First-principles data

MoCl5 adsorbed on a full inhibitor layer of butanethiol (bound by BuSH → C4H9S* + H*; 0.8 per nm²) on adsorbate-free amorphous HfO₂ (A = 1.19 nm² per cell) was studied in optB88-vdW//r²SCAN+rVV10 (remark: not checked against measurements; includes a rearrangement of the surface; one patch of a glass that a learned potential made), where its adsorption energy for molecular (undissociated) adsorption, negative if favourable equals -2.55 eV. Dicobalt hexacarbonyl tert-butylacetylene adsorbed on amorphous SiO₂ with 4.1 OH/nm² (A = 1.45 nm² per cell) was studied in HSE06-D3(BJ)//r²SCAN+rVV10 (remark: not checked against measurements; one patch of a glass that a learned potential made; the slab has a lower form), where its adsorption energy for molecular (undissociated) adsorption, negative if favourable equals -1.17 eV. Dicarbonyl(cyclopentadienyl)(ethyl)ruthenium adsorbed on bare Cu(111) slab (A = 0.88 nm² per cell) was studied in rev-vdW-DF2//r²SCAN+rVV10 (remark: this method missed its lab check on desorption), where its adsorption energy for molecular (undissociated) adsorption, negative if favourable equals -0.63 eV. Within HSE06-D3(BJ)//r²SCAN+rVV10, Mo(CO)6 adsorbed on a full inhibitor layer of acetylacetone (enol) (bound by Hacac + NH2* → C5H7O2* + NH3; 3.4 per nm²) on amorphous Si₃N₄ with surface densities of 4.3 NH₂ and 4.3 NH per nm² (A = 1.16 nm² per cell) (remark: not checked against measurements; one patch of a glass that a learned potential made; the slab has a lower form) is found to have an adsorption energy for molecular (undissociated) adsorption, negative if favourable of -0.50 eV. Tricarbonyl(trimethylenemethane)ruthenium adsorbed on a full inhibitor layer of N,N-dimethylaniline (bound by PhNMe2 → C8H10N* + ½ H2; 1.9 per nm²) on bare Ru(0001) slab (A = 1.57 nm² per cell) was studied in rev-vdW-DF2//r²SCAN+rVV10 (remark: not checked against measurements), where its adsorption energy for molecular (undissociated) adsorption, negative if favourable equals -0.47 eV. Within optB88-vdW//r²SCAN+rVV10, methoxo(methyl)bis(methylcyclopentadienyl)hafnium adsorbed on a full inhibitor layer of ethanol (bound by EtOH → C2H5O* + ½ H2; 6.7 per nm²), less one molecule per cell, on bare W(110) slab (A = 1.48 nm² per cell) (remark: not checked against measurements; the reference layer relaxed to a lower form) is found to have an adsorption energy for molecular (undissociated) adsorption, negative if favourable of -0.85 eV. Bis(ethylcyclopentadienyl)ruthenium adsorbed on a full inhibitor layer of benzenethiol (bound by PhSH → C6H5S* + ½ H2; 2.8 per nm²) on clean TiN(100) (A = 1.78 nm² per cell) was studied in optB88-vdW//r²SCAN+rVV10 (remark: not checked against measurements), where its adsorption energy for molecular (undissociated) adsorption, negative if favourable equals -1.00 eV.